Simulation summary

Formula; Symmetry; Functional; Result
Mo6Ti; No. 166; PBEsol; "frequency of the lowest Γ-point optical mode (negative values denote imaginary frequencies) 174.5 1/cm; basal-plane resistivity due to electron-phonon scattering at 300 K 6.098 uOhm cm; phonon contribution to the c-axis resistivity at 300 K 7.303 uOhm cm; electron-phonon coupling parameter 0.256; electron mean free path λ (300 K) 14.96 nm"
CdLiRbS2; No. 119; PBEsol; "hole eff. mass (directional harmonic avg.) 0.678 mₑ; Voigt–Reuss–Hill shear modulus 14.30 GPa; Young's modulus (Voigt–Reuss–Hill average) 36.49 GPa; C11 65.57 GPa; C12 10.01 GPa"